[PBEsol+SOC] CrTaGe in No. 189: electronic DOS in a window of about ±0.2 eV centered on the Fermi energy = 0.558 states/eV per atom
[rVV10] C2H6Br2SSe in No. 14 (remark: without LO-TO splitting): highest Γ-point phonon frequency = 3087 1/cm
[PET-MAD-S 1.6 (machine-learned potential)] Zn2Cd2S3Se in No. 156 (remark: without LO-TO splitting): highest Γ-point phonon frequency = 333 1/cm
[DFT (PBEsol)] Sn3Si7 in No. 8: cell volume per atom = 23.9 Å3/atom